1. Al4Ir2Fe in No. 166: r2SCAN magnetization 0.27 T, degree of spin polarisation at the Fermi energy -44 %
2. PuAgLiF6 in No. 163: r²SCAN+U magnetization 0.35 T
3. Np2LaRb3Te6 in No. 12: r²SCAN+rVV10 magnetization 0.20 T
4. NpU2Rb3S6 in No. 12: r²SCAN+rVV10 magnetization 0.34 T, degree of spin polarisation at the Fermi energy 100 %
5. Rb7N12Se in No. 148: r2SCAN magnetization 0.13 T, degree of spin polarisation at the Fermi energy 100 %
6. MnTiF6·6H2O in No. 148: r²SCAN+U+rVV10 magnetization 0.22 T
7. CuBiCsCl6 in No. 5: r²SCAN+U+rVV10 magnetization 0.039 T
8. MnB in No. 141: r2SCAN magnetization 1.52 T, degree of spin polarisation at the Fermi energy -6 % [experimental value: MnB (Pnma): saturation moment per atom 0.96 μB (extrapolated to 0 K)]
9. Bi2PdSr6 in No. 189: r²SCAN+rVV10 magnetization 0.023 T, degree of spin polarisation at the Fermi energy -61 %
10. IrFeYO6 in No. 163: r²SCAN+U magnetization 0.22 T
11. Mn2AgBr6 in No. 162: r²SCAN+U+rVV10 magnetization 0.45 T, degree of spin polarisation at the Fermi energy 100 %
12. Ruddlesden-Popper FeSr2O4: r²SCAN+U magnetization 0.50 T, degree of spin polarisation at the Fermi energy 100 %
13. InMnSr2Te5 in No. 36: r²SCAN+rVV10 magnetization 0.16 T, degree of spin polarisation at the Fermi energy 71 %
14. PdCsF6 in No. 166: r2SCAN magnetization 0.081 T, degree of spin polarisation at the Fermi energy -100 %
15. Cu3CrP4O16 in No. 6: r²SCAN+U magnetization 0.12 T
16. VPd3Te4 in No. 215: r²SCAN+rVV10 magnetization 0.089 T, degree of spin polarisation at the Fermi energy 32 %